r²SCAN+rVV10 predicts that NaHf$_4$Cu$_2$Si$_4$As$_2$Te$_2$Cl (I4/mmm) has a density ρ of 7.66 g cm⁻³, an energy above the lowest-energy combination of other phases of 32 meV per atom, a cohesive energy E$_c$ of 5.09 eV per atom and an electronic density of states at the Fermi level N(E$_F$) of 0.14 per eV per atom.

HSE06 gives the indium phosphide InP (P4$_2$/mnm) a calculated energy band gap of 1.56 eV. Experiment gives InP (phase not stated) a band gap of 1.35 eV (p-type layer).

G0W0 from r²SCAN (with r²SCAN's spin-orbit coupling added) predicts that the beryllium zinc tin arsenide BeZnSn$_2$As$_4$ (I$\bar{4}$) has a calculated lowest direct G₀W₀ quasiparticle gap including SOC of 1.12 eV and a calculated minimum direct gap minus fundamental gap from G0W0 with spin-orbit coupling of 0.00 eV.

r2SCAN predicts that Mg$_6$B$_{14}$O$_{26}$(SO$_4$) (R3) has a density ρ of 2.96 g cm⁻³, an energy above the lowest-energy combination of other phases of 34 meV per atom and a cohesive energy E$_c$ of 6.25 eV per atom.

r2SCAN gives TcIn22Sc8CaS48 (R3, no. 146) an average volume per atom of 22.0 Å³ per atom.

r2SCAN gives IrPtZn$_2$ intermetallic (P4/mmm) a density ρ of 15.60 g cm⁻³, a cohesive energy E$_c$ of 4.34 eV per atom and an electronic density of states at the Fermi level N(E$_F$) of 0.236 per eV per atom.

HSE06 predicts that Ca4PbO5 (C2/m) has a formation energy from the elements of -2.54 eV per atom.

G0W0 from r²SCAN (with r²SCAN's spin-orbit coupling added) gives Ba$_3$Ga$_3$Sn$_2$SbO$_{14}$ (P321) a calculated lowest direct G₀W₀ quasiparticle gap including SOC of 4.98 eV and a calculated minimum direct gap minus fundamental gap from G0W0 with spin-orbit coupling of 0.10 eV.

r2SCAN predicts that the bismuth zirconium oxide Bi$_2$Zr$_5$O$_{13}$ (P2$_1$/c) has a formation energy from the elements of -3.10 eV per atom.

r2SCAN gives the (100) surface plane of strontium nickel gallium germanide SrNiGa$_2$Ge (I4mm) (no spin) a surface energy per unit area of 0.95 J m-2.

r²SCAN+rVV10 gives GeNb2Te4 (P-1) a density ρ of 6.90 g cm⁻³, an energy above the lowest-energy combination of other phases of -27 meV per atom and a cohesive energy E$_c$ of 4.50 eV per atom.

r2SCAN predicts that Hf2MgCaO6 (Pmc21) has a formation energy from the elements of -3.49 eV per atom.

HSE06 gives RbTaI2Br4 (Ama2) a calculated E$_g$ (direct) of 1.86 eV and a calculated band gap in the presence of spin-orbit coupling of 1.67 eV.

HSE06 predicts that the zinc beryllium iodide ZnBeI$_4$ (Pnma) has a calculated energy band gap of 3.56 eV.

r2SCAN gives the scandium hafnium nitride Sc$_3$HfN (P$\bar{3}$m1) a largest local moment of 0.38 μB, a μ_0M_s of 0.00 T, a magnitude of the spin polarization at the Fermi level of 0.00 % and an energy change from FM to the most stable non-FM ordering of -6 meV per magnetic atom.

r2SCAN gives interstitial H in TiCu2Si2 (I4/mmm) an interstitial hydrogen binding energy of -1.39 eV, a V(host + one H atom) − V(host) of 2.9 Å^3 and a difference in total cell magnetic moment (with minus without one interstitial H atom) of 0.00 μB.

a learned potential, on a structure that the potential relaxed and DFT didn't predicts that the calcium copper palladium oxide Ca$_7$Cu$_8$PdO$_{16}$ (P4mm) has a V$_{MLIP}$ (MLIP-relaxed geometry, not DFT-relaxed) of 11.98 Å³ per atom, a MLIP formation energy (MLIP-relaxed structure, no DFT relaxation) of -1.790 eV per atom and a ΔE$_{MLIP}$ vs. competing phases (MLIP-relaxed, not DFT-relaxed) of 83 meV per atom.

HSE06+D3 gives Cs$_4$Li$_3$MgSbTe$_3$ (C2/m) a calculated energy band gap of 2.14 eV.

r²SCAN+rVV10 gives Bi$_2$VSbO$_6$(SeO$_4$)$_2$ (P$\bar{3}$1c) a density ρ of 5.59 g cm⁻³, an energy above the lowest-energy combination of other phases of 89 meV per atom and a cohesive energy E$_c$ of 4.20 eV per atom.

OFR2 gives the zirconium nickel arsenide ZrNiAs (P$\bar{6}$m2) a density ρ of 7.88 g cm⁻³ and an electronic density of states at the Fermi level N(E$_F$) of 0.67 per eV per atom.

r2SCAN predicts that the barium strontium beryllium oxide Ba$_3$Sr$_3$Be$_2$O$_8$ (P$\bar{6}$) has a density ρ of 5.09 g cm⁻³, an energy above the lowest-energy combination of other phases of 96 meV per atom and a cohesive energy E$_c$ of 5.43 eV per atom.

derived from a search for surface states (r²SCAN) gives AgAl3As2S2 (P-4m2) a semilocal E$_g$(surface)/E$_g$(bulk) of 100 %.

r2SCAN gives Mn$_2$Rh$_3$Bi intermetallic (P4/nmm) an average volume per atom of 15.6 Å³ per atom.

r2SCAN gives the (100) surface plane of AlVO(PO$_4$) (C2/c) a surface energy per unit area of 1.25 J m-2.

r2SCAN predicts that CaTi8O6 (P2/m) has a density ρ of 4.47 g cm⁻³, an energy above the lowest-energy combination of other phases of 50 meV per atom, a cohesive energy E$_c$ of 6.09 eV per atom and an electronic density of states at the Fermi level N(E$_F$) of 0.25 per eV per atom.

DD-RSH-CAM with spin-orbit coupling predicts that orthorhombic ZnSiN$_2$ has a calculated difference between the lowest direct and fundamental band gaps (E$_{dir}$ − E$_g$) in DD-RSH-CAM of 0.37 eV.

r2SCAN gives the yttrium bismuth iridium oxide Y$_3$Bi$_{12}$IrO$_{24}$ (R$\bar{3}$) a density ρ of 8.27 g cm⁻³ and a cohesive energy E$_c$ of 4.52 eV per atom.

r2SCAN gives HfTeO$_4$ (Pna2$_1$) an average volume per atom of 13.3 Å³ per atom.

r²SCAN+rVV10 gives the (107) surface plane of Mg$_3$In$_4$ intermetallic (I4/mmm) a surface energy per unit area of 0.61 J m-2.

HSEsol gives Y2ThSiON4 (I4/mcm) a magnetic moment of 0.00 μ_B/atom.

r2SCAN predicts that the (312) surface plane of SrZn$_{11}$ intermetallic (I4$_1$/amd) has a surface energy per unit area of 1.12 J m-2.

r²SCAN+D4 gives Sc$_4$Hf$_4$Ge$_7$Se$_{21}$ (P3) an average volume per atom of 24.8 Å³ per atom.